Simulation summary

1. MoB-type tungsten monoboride(100), 7.8 Å thick film: r2SCAN+SOC E_vac − EF 4.71 eV
2. titanium(IV) selenide, thin (001)-oriented layer, thickness ≈ 8 Å, Te substituted for the outermost Se: hybrid DFT (HSE06) E_vac − EF 4.91 eV
3. TiRhCu2(100) (#139), 5.3 Å thick film: DFT (PBEsol) E_vac − EF 4.56 eV
4. PtAuBi2 (R-3m), (11-20) surface, 6.0 Å film: DFT (PBEsol) E_vac − EF 4.57 eV